When the (010) surface of Mg2Ag3In in Cmmm (20.8 Å film) is calculated with HSEsol, the work function is 4.37 eV.
When the (110) surface of Rh8Cu in I4/mmm (5.6 Å film) is calculated with DFT (PBEsol), the work function is 5.12 eV.
We ran TM on a sheet of 1T-Ta2CS2 in P-3m1 (3 layers) and found that its work function is 5.37 eV.
We ran r2SCAN meta-GGA on the (010) surface plane of Pd3Ag4 in Immm, no. 71 (film 9.9 angstroms in thickness) and found that its work function is 4.68 eV.
When the (010) surface plane of Fe4ZnGa in C2/m, no. 12 (film 6.0 angstroms in thickness) is calculated with DFT (PBEsol), the work function is 4.76 eV.
We ran r2SCAN meta-GGA on the (110) surface plane of YZrZn2 in P4/mmm, no. 123 (film 7.2 angstroms in thickness) and found that its work function is 3.65 eV.
We ran HISS on the (100) surface plane of TaMoO4 in Cmmm, no. 65 (film 6.9 angstroms in thickness) and found that its work function is 4.14 eV.
We ran PBEsol+U on a thin (001)-oriented layer of Tm (thulium) (approx. thickness 8 Å, Zr instead of the outermost Tm) (remark: doubtful) and found that its work function is 3.55 eV.
We ran HSEsol on the (100) surface plane of Hf2CoGe2 in P4/mbm, no. 127 (film 12.4 angstroms in thickness) and found that its work function is 3.86 eV.
We ran r2SCAN+rVV10 on the (110) surface plane of TiIr2In in P4/mmm, no. 123 (film 10.5 angstroms in thickness) and found that its work function is 4.66 eV.
When a 2D slab of VSnS2Se2 in Pm, no. 6 (layer count 2) is calculated with DFT-LDA (remark: doubtful), the work function is 5.85 eV.
When the (001) surface of In4GeS3 in Pmmn (8.5 Å film) is calculated with r2SCAN meta-GGA, the work function is 4.45 eV.